| formula | symmetry | case | functional | result |
|---|---|---|---|---|
| wurtzite GaN | P63mc | Be on Ga's site next to P on N's site, charge 0, spin 1/2, about Cs symmetry | DD-PBE0 on HSE06 geometries | net spin on all the Be atoms 0.07 electrons; net spin on all the Ga atoms 0.06 electrons; net spin on all the N atoms 0.42 electrons; net spin on all the P atoms 0.46 electrons |
| 4H-SiC | P63mc | Be on Si's site next to interstitial F, 4H polytype, charge 0, spin 1/2, on the hexagonal site of Si, about Cs symmetry | HSE | net spin on all the Be atoms 0.04 electrons; net spin on all the C atoms 0.89 electrons; net spin on all the F atoms 0.03 electrons; net spin on all the Si atoms 0.04 electrons |